First-principles data

Crystal & System & Method & Remark & Smallest bonded Cu–Cu distance [Å] & Longest Cu–Cu bond length [Å] & Surface–adsorbate Cu–N bond length [Å] \\
\hline
bare (100)-oriented copper surface & surface Cu atom (bonded to 8 Cu, and to N of the adsorbate; 0.1 Å above the adsorbate-free surface's top heavy atom; one of 4 alike) beside the adsorbed product of the step N2H4 → NH2* + NH2* (N2H4 dissociates at its N-N bond), adsorbed at a surface density of 0.99 × 10¹⁴ per cm² & r2SCAN+rVV10 & the product may have lower forms & 2.45 & 2.59 & 1.94 \\